Calculated properties

| Crystal | Symmetry | Functional | Result |
|---|---|---|---|
| LiBiO₃ | Pnma | r²SCAN | volume 12 Å3/atom |
| BaRuP | P4/nmm | r2SCAN+rVV10 | volume 27 Å3/atom |
| TiNi3-type ThPd₃ | P6₃/mmc | r²SCAN | density ρ 12.35 g/cm^3; energy above the convex hull of competing phases -100 meV/atom; cohesion energy 5.50 eV/atom; N(EF) 0.22 per eV per atom |
| PbPd(CO₃)₂ | P1̄ | B3LYP | calculated Eg (direct) 3.92 eV; density ρ 4.68 g/cm^3 |